Simulation summary

Formula; System; Theory; Remark; Oxygen-17 quadrupolar coupling C_Q [MHz]
a-InGaO (In:Ga = 1:5); "O atom (bonded to 2 In and 1 Ga; 2.65 Å from the defect) at an O vacancy (charge +2; the missing O was bonded to 3 Ga; nearest metals Ga at 2.0 Å, Ga at 2.2 Å, Ga at 2.3 Å, Ga at 3.2 Å and Ga at 3.9 Å)"; HSE06 on r2SCAN geometries; "such values missed their lab check; a learned potential made the glass"; 5.77